Relaxed structures from a DFT study of Pb on Si's site at the 90° Shockley partial in Si (Fd-3m)

They can include metastable forms and reference structures, such as a clean host or a free molecule. Learned potentials proposed many of the starting structures, and made any amorphous part.

The defect in the dipole's cell (PbSi575), relaxed in r2SCAN:
576
Lattice="18.8433 -18.9121 -0.0004 21.0148 18.9121 -0.0003 0 0 15.3992" pbc="T T T"
Si 23.082 -12.992 0.045
Si 18.67 -12.201 0.041
Si 25.255 -12.16 0.035
Si 11.93 -9.845 0.035
Si 14.169 -9.046 0.002
Si 9.706 -5.785 0.05
Si 30.717 5.805 0.047
Si 26.254 9.064 0.002
Si 21.785 9.854 -0.001
Si 28.494 9.862 0.036
Si 15.167 12.172 0.042
Si 21.754 12.214 0.044
Si 17.344 13.002 0.046
Si 21.006 -16.151 0.107
Si 16.554 -15.347 0.097
Si 16.455 -12.988 0.051
Si 7.475 -6.652 0.056
Si 9.696 -3.37 0.07
Si 31.768 -2.878 0.139
Si 5.068 -2.746 0.113
Si 35.358 2.76 0.112
Si 8.647 2.894 0.128
Si 30.726 3.392 0.065
Si 4.339 3.568 0.104
Si 32.949 6.669 0.054
Si 23.969 13.002 0.053
Si 17.265 15.355 0.094
Si 23.872 15.361 0.098
Si 19.435 16.165 0.102
Si 37.948 -0.391 0.198
Si 2.481 0.404 0.2
Si 4.738 -0.391 0.265
Si 35.69 0.404 0.265
Si 31.327 -0.598 0.535
Si 9.09 0.617 0.534
Si 29.046 -0.557 1.381
Si 11.36 0.626 1.422
Si 28.534 -2.81 1.58
Si 15.745 -0.398 1.686
Si 22.417 -0.384 1.746
Si 18.007 0.395 1.747
Si 24.68 0.41 1.683
Si 30.757 -6.84 1.831
Si 26.373 -5.925 1.833
Si 26.375 -3.582 1.763
Si 13.148 -3.473 1.823
Si 19.9 -3.54 1.822
Si 15.448 -2.743 1.815
Si 22.135 -2.733 1.809
Si 18.287 2.744 1.81
Si 24.974 2.756 1.813
Si 11.777 2.907 1.782
Si 27.274 3.49 1.82
Si 13.992 3.589 1.799
Si 20.523 3.552 1.822
Si 14.056 5.926 1.839
Si 11.919 9.765 1.839
Si 15.295 -9.836 1.931
Si 21.944 -9.845 1.914
Si 28.521 -9.805 1.859
Si 17.527 -9.054 1.917
Si 24.14 -9.04 1.903
Si 17.561 -6.691 1.873
Si 24.165 -6.694 1.86
Si 13.085 -5.853 1.879
Si 19.793 -5.899 1.863
Si 20.631 5.911 1.864
Si 27.338 5.87 1.879
Si 16.26 6.701 1.862
Si 22.863 6.704 1.874
Si 9.685 6.791 1.855
Si 16.282 9.046 1.906
Si 22.897 9.067 1.918
Si 18.477 9.855 1.918
Si 25.128 9.852 1.931
Si 17.692 -16.141 2.031
Si 19.889 -15.349 2.023
Si 13.092 -13.013 1.985
Si 19.784 -12.994 1.973
Si 15.318 -12.207 1.971
Si 21.982 -12.2 1.963
Si 10.814 -9.022 1.961
Si 10.827 -6.618 1.962
Si 32.915 -5.976 1.977
Si 6.318 -5.884 1.986
Si 32.888 -3.636 2.036
Si 6.245 -3.512 2.025
Si 35.016 -2.756 2.023
Si 8.466 -2.648 2.031
Si 31.957 2.667 2.027
Si 5.436 2.766 2.039
Si 34.18 3.528 2.023
Si 7.566 3.656 2.04
Si 7.506 5.986 1.966
Si 29.596 6.634 1.962
Si 29.609 9.038 1.961
Si 18.442 12.209 1.966
Si 25.106 12.222 1.971
Si 20.639 13.005 1.975
Si 20.537 15.361 2.025
Si 22.733 16.154 2.031
Si 1.409 -0.399 2.118
Si 39.015 0.411 2.119
Si 34.622 -0.412 2.211
Si 5.805 0.42 2.214
Si 8.085 -0.312 2.394
Si 32.341 0.33 2.393
Si 12.375 -0.306 3.416
Si 28.05 0.315 3.417
Si 25.756 -0.39 3.585
Si 14.669 0.402 3.586
Pb 29.636 -3.772 3.69
Si 16.551 -3.539 3.746
Si 23.205 -3.527 3.738
Si 18.812 -2.75 3.742
Si 25.429 -2.733 3.712
Si 12.024 -2.647 3.739
Si 19.084 -0.399 3.678
Si 21.34 0.41 3.677
Si 15 2.745 3.715
Si 28.399 2.659 3.737
Si 21.611 2.762 3.742
Si 17.221 3.539 3.739
Si 23.872 3.552 3.745
Si 10.773 3.754 3.733
Si 25.205 -9.851 3.834
Si 18.639 -9.841 3.847
Si 27.397 -9.088 3.788
Si 20.854 -9.048 3.835
Si 27.392 -6.776 3.768
Si 14.198 -6.666 3.808
Si 20.887 -6.689 3.792
Si 29.645 -6.3 3.775
Si 16.453 -5.902 3.793
Si 23.102 -5.885 3.781
Si 17.325 5.895 3.782
Si 23.971 5.915 3.793
Si 10.78 6.059 3.77
Si 13.001 6.731 3.769
Si 19.539 6.701 3.793
Si 26.224 6.683 3.807
Si 13.005 9.05 3.789
Si 19.571 9.059 3.837
Si 15.199 9.832 3.836
Si 21.785 9.854 3.848
Si 16.553 -15.347 3.948
Si 16.455 -12.987 3.902
Si 23.073 -13.003 3.895
Si 18.671 -12.201 3.892
Si 25.245 -12.178 3.885
Si 11.93 -9.846 3.885
Si 14.169 -9.046 3.851
Si 7.475 -6.652 3.905
Si 9.705 -5.785 3.899
Si 9.696 -3.37 3.919
Si 30.73 3.385 3.92
Si 30.718 5.801 3.899
Si 32.949 6.668 3.904
Si 26.254 9.063 3.851
Si 28.494 9.862 3.885
Si 15.173 12.166 3.888
Si 21.753 12.213 3.893
Si 17.344 13.004 3.898
Si 23.968 13.001 3.902
Si 23.871 15.361 3.948
Si 21.001 -16.156 3.957
Si 31.974 -2.782 4.009
Si 5.067 -2.747 3.963
Si 37.944 -0.392 4.05
Si 2.479 0.401 4.05
Si 35.355 2.76 3.963
Si 8.647 2.894 3.978
Si 4.334 3.56 3.954
Si 17.244 15.357 3.957
Si 19.421 16.162 3.959
Si 4.737 -0.392 4.115
Si 35.686 0.403 4.115
Si 31.357 -0.568 4.403
Si 9.09 0.617 4.384
Si 29.068 -0.577 5.295
Si 11.36 0.626 5.271
Si 15.745 -0.398 5.535
Si 24.679 0.409 5.535
Si 22.416 -0.384 5.596
Si 18.007 0.395 5.596
Si 11.777 2.907 5.631
Si 13.992 3.589 5.648
Si 28.519 -9.806 5.712
Si 30.758 -6.839 5.74
Si 17.561 -6.69 5.723
Si 24.169 -6.691 5.711
Si 13.085 -5.853 5.729
Si 19.794 -5.899 5.712
Si 26.377 -5.92 5.691
Si 26.409 -3.576 5.664
Si 13.148 -3.473 5.671
Si 19.899 -3.54 5.67
Si 15.448 -2.742 5.664
Si 22.134 -2.733 5.659
Si 18.287 2.744 5.66
Si 24.975 2.755 5.664
Si 27.276 3.49 5.671
Si 20.523 3.552 5.671
Si 14.056 5.927 5.69
Si 20.631 5.911 5.713
Si 27.338 5.87 5.727
Si 16.26 6.702 5.713
Si 22.863 6.704 5.723
Si 9.685 6.791 5.709
Si 11.917 9.767 5.734
Si 13.094 -13.009 5.836
Si 19.785 -12.993 5.823
Si 15.32 -12.204 5.821
Si 21.982 -12.199 5.813
Si 15.296 -9.835 5.781
Si 21.946 -9.844 5.766
Si 17.527 -9.053 5.767
Si 10.814 -9.022 5.811
Si 24.142 -9.038 5.754
Si 10.827 -6.618 5.812
Si 32.921 -5.983 5.817
Si 6.318 -5.884 5.835
Si 28.576 -2.799 5.797
Si 7.505 5.986 5.817
Si 29.596 6.634 5.812
Si 16.282 9.046 5.757
Si 29.609 9.038 5.811
Si 22.897 9.067 5.768
Si 18.477 9.855 5.768
Si 25.128 9.852 5.78
Si 18.442 12.209 5.817
Si 25.106 12.222 5.821
Si 20.64 13.005 5.825
Si 17.692 -16.141 5.881
Si 19.89 -15.349 5.873
Si 32.904 -3.65 5.929
Si 6.245 -3.512 5.874
Si 35.023 -2.757 5.916
Si 8.466 -2.648 5.88
Si 31.961 2.68 5.89
Si 5.436 2.766 5.889
Si 34.184 3.533 5.876
Si 7.566 3.656 5.891
Si 20.537 15.361 5.876
Si 22.733 16.154 5.881
Si 1.409 -0.399 5.969
Si 39.015 0.411 5.968
Si 34.627 -0.409 6.07
Si 5.804 0.42 6.064
Si 8.085 -0.312 6.243
Si 32.355 0.353 6.263
Si 12.374 -0.306 7.266
Si 28.045 0.35 7.275
Si 25.754 -0.391 7.436
Si 14.669 0.402 7.435
Si 19.083 -0.399 7.527
Si 21.339 0.411 7.526
Si 27.423 -9.053 7.639
Si 20.884 -6.69 7.642
Si 27.424 -6.732 7.62
Si 29.641 -6.052 7.621
Si 16.453 -5.902 7.642
Si 23.097 -5.886 7.631
Si 29.658 -3.744 7.624
Si 16.55 -3.54 7.594
Si 23.181 -3.528 7.598
Si 18.811 -2.75 7.59
Si 25.395 -2.735 7.573
Si 12.024 -2.647 7.588
Si 15 2.744 7.565
Si 28.394 2.683 7.601
Si 21.61 2.762 7.591
Si 17.221 3.539 7.588
Si 23.871 3.553 7.594
Si 10.774 3.752 7.583
Si 17.325 5.895 7.632
Si 23.971 5.915 7.642
Si 10.781 6.056 7.622
Si 13.005 6.717 7.628
Si 19.539 6.701 7.642
Si 23.082 -12.992 7.745
Si 18.671 -12.201 7.742
Si 25.255 -12.16 7.735
Si 11.93 -9.844 7.735
Si 18.638 -9.841 7.697
Si 25.225 -9.826 7.684
Si 14.17 -9.046 7.701
Si 20.852 -9.048 7.686
Si 14.198 -6.666 7.658
Si 9.706 -5.785 7.748
Si 26.224 6.683 7.656
Si 13.013 9.031 7.656
Si 19.571 9.059 7.687
Si 26.254 9.063 7.7
Si 15.201 9.832 7.688
Si 21.785 9.854 7.698
Si 28.494 9.862 7.734
Si 15.171 12.168 7.74
Si 21.754 12.214 7.743
Si 17.346 13.002 7.75
Si 21.006 -16.151 7.806
Si 16.556 -15.346 7.798
Si 16.456 -12.987 7.752
Si 7.475 -6.652 7.754
Si 9.695 -3.37 7.768
Si 31.784 -2.877 7.838
Si 5.068 -2.746 7.812
Si 35.359 2.762 7.814
Si 8.647 2.894 7.828
Si 30.727 3.397 7.776
Si 4.339 3.568 7.804
Si 30.718 5.809 7.752
Si 32.95 6.67 7.755
Si 23.969 13.003 7.751
Si 17.271 15.356 7.823
Si 23.872 15.361 7.798
Si 19.44 16.165 7.818
Si 37.95 -0.391 7.903
Si 2.481 0.404 7.9
Si 4.738 -0.391 7.965
Si 35.693 0.406 7.969
Si 31.337 -0.598 8.236
Si 9.09 0.617 8.234
Si 29.062 -0.609 9.115
Si 11.36 0.624 9.121
Si 15.744 -0.4 9.384
Si 22.412 -0.383 9.446
Si 18.005 0.395 9.445
Si 24.675 0.411 9.383
Si 26.369 -5.921 9.538
Si 26.43 -3.582 9.494
Si 13.146 -3.474 9.521
Si 19.889 -3.54 9.524
Si 28.647 -2.892 9.498
Si 15.445 -2.744 9.512
Si 22.12 -2.731 9.515
Si 18.287 2.744 9.509
Si 24.972 2.758 9.514
Si 11.777 2.905 9.482
Si 27.268 3.504 9.527
Si 13.994 3.584 9.502
Si 20.522 3.552 9.519
Si 14.059 5.92 9.546
Si 15.294 -9.837 9.631
Si 21.947 -9.843 9.615
Si 28.522 -9.8 9.561
Si 17.525 -9.054 9.617
Si 24.143 -9.036 9.603
Si 30.74 -6.789 9.557
Si 17.558 -6.691 9.573
Si 24.164 -6.692 9.561
Si 13.085 -5.853 9.578
Si 19.79 -5.899 9.562
Si 20.631 5.911 9.562
Si 27.334 5.88 9.581
Si 16.261 6.701 9.564
Si 22.863 6.705 9.571
Si 9.687 6.796 9.557
Si 16.284 9.046 9.608
Si 22.898 9.068 9.617
Si 11.906 9.804 9.563
Si 18.48 9.854 9.619
Si 25.128 9.855 9.628
Si 17.695 -16.14 9.731
Si 19.892 -15.347 9.724
Si 13.091 -13.013 9.685
Si 19.786 -12.992 9.673
Si 15.318 -12.207 9.671
Si 21.984 -12.197 9.663
Si 10.814 -9.021 9.661
Si 10.827 -6.617 9.662
Si 32.917 -5.979 9.669
Si 6.319 -5.883 9.685
Si 32.863 -3.646 9.749
Si 6.247 -3.511 9.723
Si 34.994 -2.755 9.744
Si 8.467 -2.647 9.73
Si 31.959 2.665 9.733
Si 5.438 2.769 9.739
Si 34.181 3.527 9.725
Si 7.567 3.66 9.74
Si 7.508 5.991 9.666
Si 29.594 6.639 9.663
Si 29.609 9.042 9.662
Si 18.443 12.208 9.668
Si 25.106 12.224 9.669
Si 20.641 13.005 9.676
Si 20.547 15.361 9.732
Si 22.741 16.155 9.735
Si 1.413 -0.398 9.82
Si 39.019 0.413 9.821
Si 34.622 -0.408 9.915
Si 5.806 0.423 9.913
Si 8.086 -0.311 10.093
Si 32.341 0.327 10.097
Si 12.375 -0.307 11.116
Si 28.046 0.326 11.108
Si 25.752 -0.392 11.282
Si 14.67 0.397 11.286
Si 29.654 -3.746 11.424
Si 16.542 -3.54 11.444
Si 23.196 -3.527 11.435
Si 18.798 -2.749 11.439
Si 25.42 -2.737 11.409
Si 12.025 -2.647 11.439
Si 19.079 -0.399 11.377
Si 21.334 0.413 11.375
Si 15.003 2.737 11.415
Si 28.395 2.668 11.436
Si 21.607 2.764 11.441
Si 17.222 3.537 11.439
Si 23.867 3.556 11.443
Si 10.774 3.755 11.432
Si 18.638 -9.841 11.547
Si 25.226 -9.824 11.533
Si 20.853 -9.048 11.535
Si 27.423 -9.049 11.488
Si 14.196 -6.667 11.508
Si 20.883 -6.689 11.492
Si 27.426 -6.728 11.466
Si 29.646 -6.052 11.471
Si 16.45 -5.903 11.492
Si 23.097 -5.884 11.48
Si 17.327 5.894 11.482
Si 23.969 5.919 11.492
Si 10.781 6.06 11.47
Si 13.001 6.734 11.469
Si 19.541 6.7 11.493
Si 26.219 6.695 11.506
Si 13.004 9.056 11.489
Si 19.574 9.058 11.537
Si 15.199 9.836 11.536
Si 21.787 9.853 11.548
Si 16.555 -15.346 11.648
Si 16.456 -12.987 11.601
Si 23.083 -12.991 11.594
Si 18.671 -12.201 11.591
Si 25.256 -12.158 11.585
Si 11.929 -9.845 11.585
Si 14.168 -9.047 11.551
Si 7.475 -6.649 11.605
Si 9.706 -5.784 11.599
Si 9.696 -3.369 11.619
Si 30.727 3.388 11.619
Si 30.717 5.803 11.599
Si 32.948 6.668 11.604
Si 26.252 9.071 11.55
Si 28.493 9.866 11.585
Si 15.168 12.171 11.59
Si 21.756 12.213 11.594
Si 17.342 13.003 11.598
Si 23.971 13.002 11.602
Si 23.88 15.361 11.649
Si 21.007 -16.15 11.657
Si 31.779 -2.883 11.686
Si 5.073 -2.745 11.663
Si 2.484 0.406 11.75
Si 35.359 2.761 11.663
Si 8.648 2.896 11.678
Si 4.34 3.569 11.654
Si 17.245 15.356 11.659
Si 19.423 16.164 11.66
Si 4.741 -0.39 11.815
Si 37.946 -0.391 11.75
Si 35.688 0.405 11.817
Si 31.335 -0.603 12.086
Si 9.09 0.618 12.083
Si 29.061 -0.606 12.961
Si 11.36 0.625 12.97
Si 15.745 -0.4 13.237
Si 24.672 0.413 13.228
Si 26.428 -3.583 13.341
Si 28.644 -2.893 13.298
Si 22.114 -2.731 13.346
Si 22.409 -0.382 13.292
Si 18.006 0.395 13.297
Si 11.778 2.905 13.33
Si 13.995 3.584 13.344
Si 28.522 -9.8 13.41
Si 30.739 -6.79 13.41
Si 17.558 -6.692 13.422
Si 24.163 -6.692 13.409
Si 13.085 -5.854 13.429
Si 19.789 -5.9 13.411
Si 26.368 -5.922 13.384
Si 13.147 -3.474 13.373
Si 19.885 -3.54 13.364
Si 15.446 -2.744 13.366
Si 18.287 2.744 13.36
Si 24.971 2.76 13.36
Si 27.267 3.508 13.36
Si 20.522 3.552 13.372
Si 14.06 5.919 13.382
Si 20.631 5.911 13.414
Si 27.333 5.883 13.422
Si 16.261 6.702 13.411
Si 22.863 6.705 13.424
Si 9.687 6.795 13.406
Si 11.906 9.804 13.411
Si 13.091 -13.013 13.535
Si 19.786 -12.992 13.522
Si 15.318 -12.207 13.52
Si 21.983 -12.197 13.513
Si 15.293 -9.837 13.48
Si 21.947 -9.843 13.465
Si 17.525 -9.054 13.466
Si 10.814 -9.021 13.511
Si 24.143 -9.037 13.453
Si 10.827 -6.617 13.512
Si 32.916 -5.978 13.521
Si 6.319 -5.882 13.536
Si 7.508 5.991 13.516
Si 29.595 6.638 13.51
Si 16.284 9.047 13.455
Si 29.609 9.041 13.51
Si 22.898 9.068 13.468
Si 18.479 9.854 13.466
Si 25.128 9.855 13.482
Si 18.442 12.208 13.515
Si 25.106 12.224 13.522
Si 20.64 13.005 13.524
Si 17.695 -16.14 13.58
Si 19.892 -15.347 13.573
Si 32.858 -3.645 13.602
Si 6.247 -3.511 13.575
Si 34.989 -2.756 13.592
Si 8.467 -2.647 13.581
Si 31.958 2.664 13.58
Si 5.438 2.769 13.589
Si 34.18 3.527 13.573
Si 7.567 3.66 13.59
Si 20.545 15.361 13.571
Si 22.739 16.155 13.578
Si 1.413 -0.398 13.667
Si 39.019 0.412 13.667
Si 34.621 -0.409 13.766
Si 5.806 0.423 13.764
Si 8.086 -0.311 13.943
Si 32.339 0.326 13.945
Si 28.034 0.361 14.933
Si 12.374 -0.306 14.966
Si 25.748 -0.387 15.127
Si 14.669 0.402 15.136
Si 29.651 -3.747 15.223
Si 25.381 -2.732 15.236
Si 19.083 -0.399 15.228
Si 21.339 0.411 15.227
Si 27.422 -9.054 15.337
Si 20.882 -6.691 15.341
Si 27.422 -6.733 15.312
Si 29.639 -6.054 15.322
Si 16.453 -5.902 15.343
Si 23.096 -5.886 15.328
Si 16.551 -3.54 15.297
Si 23.171 -3.528 15.27
Si 18.811 -2.75 15.292
Si 12.024 -2.647 15.29
Si 15 2.744 15.264
Si 28.391 2.69 15.271
Si 21.61 2.762 15.292
Si 17.221 3.538 15.289
Si 23.87 3.553 15.294
Si 10.774 3.752 15.281
Si 17.325 5.895 15.332
Si 23.97 5.916 15.343
Si 10.781 6.056 15.318
Si 13.006 6.716 15.309
Si 19.539 6.701 15.343
Si 13.014 9.029 15.321
Si 18.637 -9.842 15.396
Si 25.225 -9.827 15.383
Si 20.851 -9.049 15.384
Si 14.198 -6.666 15.358
Si 26.224 6.684 15.357
Si 19.571 9.059 15.387
Si 15.2 9.835 15.385
